Calculated properties

WCr4Al (F-43m)
functional: SCAN
electronic density of states near the Fermi level (within about 0.4 eV): 0.589 states/eV per atom